Simulation summary

HSE06 predicts that NpMn₂Ge₂ in I4/mmm (remark: not the ground state; doubtful) has a V/N of 19.6 Å^3/atom. LDA gives Rb₂Na₂AuBr₂Cl in P2/m (remark: doubtful) a mh* (harmonic average over directions) of 0.838 mₑ. BEEF-vdW gives NbGe in Immm (+0.75% uniaxial strain parallel to [100]) a D(E) averaged from about 0.2 eV below to about 0.2 eV above EF of 0.299 states/eV per atom and an average Fermi velocity of 3.288 10⁵ m/s. LDA gives wurtzite ZnSe in P63mc (-1.5% uniaxial strain along [11-20]) a me* of 0.09 mₑ. Experimentally, unstrained ZnSe (cubic, F-43m) has an electron mass of 0.16 m_e. r2SCAN predicts that Zr₄CrCN₄ in Imm2 has a calculated Eg of 0.00 eV. WC gives Zr₄Cr₂IrRh in P4/mmm (in the Nb₄Cr₂IrRh lattice) a net magnetic moment μ of 0.08 μB/atom. PBEsol predicts that PuGa₂ in P6/mmm has a V/N of 19.2 Å^3/atom. MS-B86bl predicts that CaFeC in P4/nmm (remark: doubtful: it includes the strain energy of another functional's geometry) has an enthalpy of formation of 0.00 eV per atom.